r²SCAN predicts that cubic rubidium hexafluorogermanate has an ion-clamped dielectric constant (r²SCAN) of 1.99.
GGA-PBE gives BaSb (#62) an average volume per atom of 40.3 Å3/atom.
r²SCAN predicts that AlIn3Sb4 (#121) has an average volume per atom of 33.6 Å3/atom.
r²SCAN gives ZrSCl (I-4m2) a computed band-gap energy of 0.00 eV.
r²SCAN predicts that CuP2O6 (I-42d) has a maximum spin polarization of the current over all directions of 0.0 %, a maximum altermagnetic splitting ΔE_max of 0.00 eV, a mean altermagnetic spin-splitting energy ⟨ΔE⟩ of 0.000 eV and an energy of the lowest non-altermagnetic order relative to the lowest altermagnetic order of -0.9 meV per magnetic atom.
r²SCAN predicts that LiCrTc2O6 (R3) has a computed band-gap energy of 1.47 eV.
r2SCAN+rVV10 gives Li2MnCl4 (Cmmm) a calculated density of 2.60 g/cm3 and an atomisation energy per atom of 3.64 eV atom⁻¹.
r²SCAN predicts that LaNi2Sn2 (#139) has a heat of formation of -0.46 eV atom⁻¹.
r2SCAN+rVV10 gives Ba2CoAs2 (C2/m) a heat of formation of -0.93 eV atom⁻¹.
G0W0@r2SCAN predicts that SbSi9 (#160) (start: r²SCAN) has a lowest direct r2SCAN+G0W0 bandgap of 1.98 eV and a direct QP gap minus fundamental QP gap (G_0W_0 from r2SCAN) of 0.87 eV.
PBEsol+DMFT at 600 K predicts that Ac2NiO6Tc (#123) (double counting: following, kelvin: 600) has a proportion of states on the magnetic ions at that gap's poorer edge of 53 %.
r²SCAN predicts that As2CaCu2Na2 (#6) has a calculated density of 3.67 g/cm3 and an atomisation energy per atom of 3.10 eV atom⁻¹.
an optimally tuned hybrid (PBE-based, with a spin-orbit correction) predicts that PdSi2Se5 (Cm) has a computed Eg,dir − Eg,fund (OT hybrid functional) of 0.68 eV.
r2SCAN+rVV10 gives CsLaMnSe3 (Cmcm) a maximum spin polarization of the current over all directions of 0.0 %, a maximum altermagnetic splitting ΔE_max of 0.00 eV and a mean altermagnetic spin-splitting energy ⟨ΔE⟩ of 0.000 eV.
r²SCAN predicts that LuO2Rb (#166) has a heat of formation of -2.95 eV atom⁻¹.
derived from G0W0 with the Bethe-Salpeter equation (from r2SCAN) gives LiO2Rb5S (#123) a computed absolute offset of the optical energy gap from 3.1 eV of 1.21 eV.
r2SCAN+rVV10 gives C2CaLiN (#160) an average volume per atom of 12.6 Å3/atom.
r²SCAN predicts that Ni5Sb (R32) has a calculated density of 9.67 g/cm3, an atomisation energy per atom of 4.32 eV atom⁻¹ and a density of states at the Fermi level of 0.858 per eV per atom.
r2SCAN+U predicts that 12R-CrCs2F6Na has a heat of formation of -3.14 eV atom⁻¹.
HSE06 predicts that AgYSe2 (P-3m1) has a computed smallest direct band-gap energy Eg,dir of 2.33 eV.
r²SCAN gives Ga2OsY (#63) a net spin moment of 0.00 μB per atom.
r²SCAN predicts that GaGe3Zr5 (#63) has a calculated density of 7.13 g/cm3, a ΔE vs. competing phases of 57 meV/atom, an atomisation energy per atom of 5.58 eV atom⁻¹ and a density of states at the Fermi level of 0.67 per eV per atom.
r²SCAN predicts that Ag2FeO3 (#36) has a maximum magnetic moment on an individual atom of 2.92 μB, a volume magnetization μ0M of 0.00 T and an energy gain of the FM state over the most stable alternative spin configuration of -173 meV per magnetic atom.
HSE06 gives As2Se5Ti (#5) a computed band-gap energy of 0.50 eV.